First-principles data

cubic InP (indium phosphide) (space group F-43m, no. 216), shear plane (001), shear direction [110], remaining stresses zero by DFT (PBEsol) -> true shear stress (at 35% shear strain) 8.23 GPa
rutile TiO<sub>2</sub> with 2 Ti replaced by Al and 1 oxygen vacancy in a supercell of 16 formula units, (001) film, biaxial strain ε = +1%, minimum-energy configuration among those sampled, Cm space group, ideal rutile coordinates with a ≤ b by r2SCAN+rVV10 (remark: not checked against measurements; the rutile cell can't hold a distortion that may lower it; functionals disagree on whether it's polar; the cell is polar, so this may be a frozen ferroelectric's response; undoped rutile TiO2 comes out much too soft; includes local shifts around the defects) -> ionic polarization from formal charges 7.4 μC/cm²
gas-phase reaction Al(N(CH3)2)2Cp → Al(N(CH3)2)Cp + N(CH3)2 by a collision-limit estimate on r2SCAN-D4//PBE0-D3(BJ) with Lindemann falloff (remark: not checked against measurements) -> log10 of an upper bound on the rate constant in s⁻¹ (300 °C, in 100 Pa of N2) -9.2
ZnO (zinc oxide), (Cu<sub>Zn</sub>–V<sub>O</sub>) defect complex, charge state +2, total spin 1/2, point group approx. Cs by DD-PBE0 on HSE06 geometries -> net spin on all the Cu atoms 0.72 electrons, net spin on all the O atoms 0.27 electrons, net spin on all the Zn atoms 0.01 electrons
Mg-doped InP (F-43m, 7.3×10²⁰ cm⁻³, 3.7% of In sites substituted), neutral dopant repeated periodically, cell clamped at the dopant-free r2SCAN+rVV10 lattice, SO coupling ignored by DFT (r2SCAN) (remark: not checked against measurements) -> number of free holes per dopant 1
RP Sr<sub>3</sub>Ti<sub>2</sub>O<sub>7</sub>, (001) film clamped to the lattice of LaNiO3, space group Ccce, the ideal Ruddlesden-Popper cell's axes a ≤ b by r2SCAN+rVV10 (remark: this method missed its lab check; r2SCAN+rVV10 missed a lab check of how strain shifts anatase's soft mode) -> soft-mode frequency along a 172 cm-1, soft-mode frequency along b 172 cm-1, soft-mode frequency along c 205 cm-1, soft-mode share of the ionic permittivity along a 0.19, soft-mode share of the ionic permittivity along b 0.19, soft-mode share of the ionic permittivity along c 0.39
polar orthorhombic (Pca21) Hf<sub>0.5</sub>Zr<sub>0.5</sub>O<sub>2</sub> with Sn on 6.25% of the cation sites, (001)-oriented film, ε = 0% (biaxial), one Hf<sub>15</sub>Zr<sub>15</sub>Sn<sub>2</sub>O<sub>64</sub> special quasirandom structure, monodomain, x1 along the long cell axis, x3 along P referenced to fluorite by r2SCAN+rVV10 -> clamped-ion piezoelectric constant e33 0.62 C/m², internal-strain part of the piezoelectric constant e33 -2.42 C/m², clamped-ion elastic constant C33 438 GPa
gas-phase dissociative ionization e⁻ + Co(CO)2(NO)(CNMe) → Co(CO)2(NO) + CNMe⁺ + 2 e⁻, CNMe: methyl isocyanide by ωB97M-V//ωB97X-D3(BJ) (remark: not checked against measurements; spin-contaminated) -> thermochemical threshold energy at 0 K 12.83 eV
amorphous mixed oxide of indium, gallium and zinc in the atomic proportions 3:1:2, O atom (bonded to 4 In; 3.40 Å from the defect) at an O vacancy (charge 0; the missing O was bonded to 3 In; nearest metals In at 1.8 Å, In at 1.8 Å, In at 2.1 Å, Ga at 3.6 Å and Zn at 3.7 Å) by HSE06 on r2SCAN geometries (remark: such values missed their lab check; a learned potential made the glass) -> quadrupole coupling C_Q of ¹⁷O 3.56 MHz
OH-terminated amorphous InGaZnO<sub>4</sub> (6.9 OH nm⁻²), reaction O-H* + HfCl4 → O-HfCl3* + HCl at a full inhibitor layer of aniline (bound by aniline + OH* → C6H6N* + H2O; 4.3 per nm²), supercell area of 1.16 nm² by rev-vdW-DF2//r2SCAN+rVV10 (remark: not checked against measurements; from a constrained structure, not a true saddle; one patch of a glass that a learned potential made; the slab has a lower form; the top may be a constrained point on the way into the layer) -> transition-state energy (relative to the separated reactants) 1.15 eV, activation barrier (from the adsorbed state) 1.59 eV, shift of the transition-state energy by the inhibitor (inhibited less uninhibited surface, each at its best site) 2.59 eV
HfO<sub>2</sub> in the tetragonal P42/nmc phase with 6.25% scandium and 6.25% tantalum substitution on the cation sublattice, zero pressure, one Hf<sub>28</sub>Sc<sub>2</sub>Ta<sub>2</sub>O<sub>64</sub> SQS by DFT (PBEsol) (remark: not checked against measurements; the tetragonal cell is distorted, and is tetragonal only on average; the cell is held, and may deform if free; the atoms moved further after the cell was relaxed, which leaves some stress) -> mean optical permittivity 5.21
amorphous mixed oxide of indium, gallium and zinc in the atomic proportions 5:1:3, Zn atom (bonded to 4 O; to 5 O without the defect; 2.21 Å from the defect) at an O vacancy holding one H (charge +1; as H on metal; the missing O was bonded to 2 In and 1 Zn; nearest metals In at 2.1 Å, In at 2.1 Å, Zn at 2.2 Å, In at 3.2 Å and Zn at 3.2 Å) by DFT (r2SCAN) (remark: not checked against measurements; a learned potential made the glass; without the cell's charged background, about 0.2 eV higher per unit of positive charge; with the core hole its sign may differ) -> initial-state Zn 1s binding-energy shift (relative to its element's mean in the defect-free film) 0.29 eV, initial-state Zn 1s binding-energy shift (relative to the same atom without the defect) 0.47 eV
free-standing α-Al<sub>2</sub>O<sub>3</sub>(11-20) slab (corundum, R-3c) with 2 cation layers, clean slab, indexed to a 4.8 × 4.8 × 13.0 Å bulk cell by r2SCAN+rVV10 (remark: not checked against measurements; it may have no barrier to the lower form; only metastable) -> mean bond length in cation layer 1 (counted from the surface, mean of both faces) 1.855 Å
CH<sub>3</sub>CH<sub>2</sub>C adsorbed on Al<sub>3</sub>Sc(111) exposing both Al and Sc atoms by rev-vdW-DF2 -> net Bader charge on the adsorbate -1.80 e, work function change on adsorption (one adsorbate per 1.16 nm²) -0.17 eV, highest harmonic wavenumber of the adsorbate 3013 cm-1
cubic Cu (copper) (space group Fm-3m, no. 225), step along [001] on the (110) surface, vicinal (320), 6.3 Å terraces, step height 1 ML, no reconstruction, avg. over Cu sites with CN = 11 for r<sub>cut</sub> = 3.03 Å by DFT (PBEsol) -> outward displacement from the bulk site (normal to the vicinal surface) 0.04 Å, mean change in its bond lengths from the bulk -0.3 %, centre of its occupied d states (relative to the Fermi level) -2.83 eV
the gas-phase dissociative electron attachment e⁻ + RuO(OH) → Ru(OH) + O⁻ by PBE0-D3(BJ)//ωB97X-D3(BJ) (remark: not checked against measurements; a ground state's spin is unsure) -> thermochemical threshold energy at 0 K 3.66 eV
dried amorphous SiO2, with strained, exposed Si and 1.4 free OH per nm², C atom (in C4H10O3P; bonded to 2 H and 2 C; C-C 1.52 to 1.53 Å) of reacted BuPO3H2 (split into C4H10O3P (on Si) and H (on O)), coverage 0.69 per nm² by HSE06 ΔSCF on r2SCAN+rVV10 geometries (remark: not checked against measurements; one small patch, and a learned potential made the glass; the surface is metastable, as it has a lower form; other products may be lower) -> core-level C 1s binding-energy shift (relative to C bonded to 2 H and 2 C in gaseous BuPO3H2, 1.52 and 1.53 Å from its heavy neighbours) 0.10 eV
SiO<sub>2</sub>/Si<sub>0.75</sub>Ge<sub>0.25</sub>(110) strained to Si, Si dangling bond (backed by three Si, a centre of the Pb family) near the interface, 1.0 Å into the Si0.75Ge0.25 from interface 1, Fermi level at the VBM of Si0.75Ge0.25, against H2 molecules by HISS (remark: one site in one model; not checked against measurements) -> formation energy from the H-passivated site (charge +1) 1.33 eV, formation energy from the H-passivated site (charge 0) 1.23 eV, formation energy from the H-passivated site (charge -1) 2.19 eV
reaction AlCpCl* → Al(Cp)* + Cl* on Al/Ir-terminated IrAl(110) by optB88-vdW//rev-vdW-DF2 (remark: this method puts whole depositions too far uphill) -> reaction energy (each species adsorbed separately) 0.62 eV
aqueous B-N scission with HF<sub>2</sub>⁻ as the etching species (B(OH)<sub>2</sub>-NHSiH<sub>3</sub> cluster for SiBN), 3 additional explicit H₂O, etchant at 1 mol L⁻¹, associative reaction path by ωB97M-V/C-PCM//B3LYP-D4 (remark: this method missed its lab check) -> Gibbs energy barrier at 25 °C (largest rise from the reactants or any minimum reached first) 71.4 kJ/mol, log10 of the Eyring rate per bond in s⁻¹ (25 °C, 1 mol/L of etchant) 0.3
clean RuAl(110), surface Al atom (bonded to 6 Ru and 4 Al, and to Al of the adsorbate; 0.1 Å below the adsorbate-free surface's top heavy atom) beside intact adsorbed AlMe3, 1.00 nm⁻² coverage by RPBE ΔSCF on r2SCAN+rVV10 geometries (remark: its lab check passed, but had no case like this; its calibration, in a metal, may not carry over) -> core-level Al 2p3/2 binding energy (from the Fermi level, calibrated to one measured line) 71.83 eV
MgF<sub>2</sub>(110) slab, reaction Mg(HCOO)* + F* → Mg vacancy + MgF(HCOO)(g) at a top Mg atom (originally bonded to 5 F), cell area 1.58 nm² by r2SCAN+rVV10 (remark: not checked against measurements) -> desorption energy of the etch product 6.14 eV
product-side complex in the gas-phase protolytic ligand exchange WOF<sub>4</sub> + HI → WOF<sub>3</sub>I + HF, multiplicity = 1 by PBE0-D3(BJ)//ωB97X-D3(BJ) (remark: not checked against measurements) -> enthalpy at 298 K relative to the separated reactants 1.3 kJ/mol
oxygen vacancy (V_O) close to the interface of gallium-terminated GaAs(001) with Al<sub>2</sub>O<sub>3</sub>, 0.1 Å into the amorphous Al2O3 from interface 1, the upper cation-terminated (001) face of GaAs against Al2O3, total charge 0, reaction: the O vacancy + H2 → 2 H on its cations by HISS + transition-state theory with a kT/h prefactor (remark: one path at one site in one model; not checked against measurements) -> log10 of the zero-point-corrected forward rate per second (at 125 °C) 10.5, log10 of the zero-point-corrected forward rate per second (at 400 °C) 11.7, log10 of the zero-point-corrected reverse rate per second (at 125 °C) -7.1, log10 of the zero-point-corrected reverse rate per second (at 400 °C) 1.3
gas-phase reaction SnI → Sn + I by a collision-limit estimate on ωB97M(2)//PBE0-D3(BJ) (remark: not checked against measurements; spin-orbit coupling is treated only roughly) -> log10 of an upper bound on the high-pressure rate constant in s⁻¹ (200 °C) -14.0, log10 of an upper bound on the high-pressure rate constant in s⁻¹ (300 °C) -9.2, log10 of an upper bound on the high-pressure rate constant in s⁻¹ (400 °C) -5.8
polar o-phase (Pca21) Hf<sub>0.25</sub>Zr<sub>0.75</sub>O<sub>2</sub> containing uncompensated O vacancies at a site concentration of 1.56%, unstressed, one Zr<sub>24</sub>Hf<sub>8</sub>O<sub>63</sub> SQS, uniform polarization inversion, SA-type oxygen displacement across the cation planes, Pbcm structure on the path by r2SCAN+rVV10 -> volume per cation site (at the transition state) 32.65 Å³, calculated band gap (at the transition state) 2.03 eV
an isolated pair of neutral P and La atoms, lowest electronic state found, head-on collision, by centre-of-mass energy by scalar-relativistic Hartree-Fock (remark: not checked against measurements) -> distance of closest approach (at 1000 eV) 0.575 Å, distance of closest approach (at 3000 eV) 0.3878 Å
decomposition of surface-bound Ni(cyclo-CCHCHCHCH)(NO) to adsorbed Ni(NO) and adsorbed cyclo-CCHCHCHCH on nickel (111) by harmonic transition-state theory on r2SCAN+rVV10//rev-vdW-DF2 (remark: the same calculation in rev-vdW-DF2 missed its lab check on barriers; a ligand is bound by another atom than usual; close to its periodic image, so may depend on the cell's size) -> log10 of the forward rate constant in s⁻¹ (200 °C) 0.6, log10 of the forward rate constant in s⁻¹ (300 °C) 2.7, log10 of the forward rate constant in s⁻¹ (400 °C) 4.2, log10 of the backward rate constant in s⁻¹ (300 °C, per site at unit coverages) 11.8
PF(ads) on Rh(211) by optB88-vdW//rev-vdW-DF2 (remark: the same calculation in rev-vdW-DF2 missed its lab check) -> formation energy (against HF(g), PH3(g) and H2(g)) -3.22 eV
tBuOH adsorbed on bare TiN(100), molecular adsorption, coverage 0.86 nm⁻² by rev-vdW-DF2 -> shortest bond from adsorbate O to surface Ti 2.29 Å
a free-standing (-101) film of 8 cation layers cut from monoclinic (P21/c) Hf0.5Zr0.5O2, Hf and Zr in alternate planes, with 1 H2O taken up on each face per 35 Å² cell by PBEsol on r2SCAN+rVV10 geometries (remark: not checked against measurements; sensitive to the arrangement of H) -> magnitude of the difference between its faces' vacuum levels 0.00 eV
orthorhombic Ru<sub>2</sub>Si (space group Pnma, no. 62), off-center C on Si's site by DFT (r2SCAN) -> relaxation volume (192-site supercell) -0.5 Å³, distance from the defect atom to the nearest Ru atom 1.99 Å, displacement of the C defect atom from the center of its site 1.22 Å, Bader charge of the C defect atom -0.73 e